compound; symmetry; system; theory; remark; calculated band gap [eV]; expt.
rhombohedral ZrSnO3; #148; 2D sheet, 1L; GW (G0W0 from r²SCAN); -; 5.63; -
monoclinic PtNi2F8; #12; -; GAM; not the ground state; 0.48; -
trigonal ZnCdMgSe3; #156; (11-20)-oriented surface, 6.2 Å thick; HISS; -; 3.26; -
monoclinic GaAgTe2; #14; (010)-oriented surface, 8.2 Å thick; PBEsol; -; 1.09; bulk GaAgTe2 (chalcopyrite, I-42d): band gap 1.32 eV (direct)
monoclinic Ti2MnS4; #12; -; r²SCAN; doubtful; 0.00; -
tetragonal HfZr2SiO8; #82; -; DD-RSH-CAM; -; 7.00; -
monoclinic SnPbSSe; #8; -; r²SCAN; -; 1.09; -
VLiSi2O6 pyroxene; -; -; MVS; -; 0.00; -
cubic ZnIrCrTi; #216; -; HSE06; -; 0.00; -
TiCr2Te2S4; Cm; -; HISS; -; 0.00; -
tetragonal Ni2UAs2; #129; (100)-oriented surface, 6.2 Å thick; r²SCAN; -; 0.00; -
orthorhombic CuSbS; #62; (010)-oriented surface, 7.9 Å thick; HISS; -; 0.00; -
monoclinic ZrHfCu4Se6; #6; -; LDA; -; 0.25; -
tetragonal Pd5Sc4Ca; #123; -; LDA; -; 0.00; -
orthorhombic IrAgRu10Mo2W2; #44; -; HISS; -; 0.00; -
monoclinic ErNa3Cl6; #14; (010)-oriented surface, 7.3 Å thick; HSE06; -; 4.87; -
monoclinic SnNb2Hf; #11; (100)-oriented surface, 4.2 Å thick; HSE12; -; 0.00; -
tetragonal Ga3NP2; #119; (100)-oriented surface, 7.3 Å thick; HSE06; -; 1.38; -
BaIrSnGe; P4/nmm; -; PBEsol; -; 0.00; -
tetragonal NbTl2RbSe4; #121; -; LDA; -; 1.58; -
BiGaPt2Hf2; -; thin film exposing the (110) face, ca. 9 Å thick, outermost bismuth exchanged for phosphorus; HSE06; -; 0.00; -
tetragonal SnPt7Sb2; #139; (100)-oriented surface, 4.0 Å thick; rev-vdW-DF2; -; 0.00; -
monoclinic LiPtLa2Mg4; #6; -; r²SCAN; -; 0.00; -
orthorhombic SnAg5; #65; (100)-oriented surface, 4.2 Å thick; WC; -; 0.00; -
hexagonal Co6HfSi6; #191; -; v2-sregTM; -; 0.00; -
tetragonal AlSb; #136; -; PBEsol; -; 0.72; AlSb (F-43m): band gap 1.58 eV (indirect)
tetragonal PbYb; #123; -; HSE06; -; 0.00; -
orthorhombic HgCd2S3; #36; -; LDA; -; 0.32; -
rhombohedral ZnMgLi2N2; #160; (11-20)-oriented surface, 8.7 Å thick; HSE06; -; 1.95; -
trigonal AgScP2Se6; #163; 2D sheet, 4-layer-thick film; HISS; doubtful: the cell may not be fully relaxed; 2.98; -
monoclinic CdZnBe2STe3; #5; -; LDA; -; 1.28; -
Rh3Ru; -; thin film exposing the (100) face, ca. 8 Å thick, outermost ruthenium exchanged for cobalt; r²SCAN; -; 0.00; -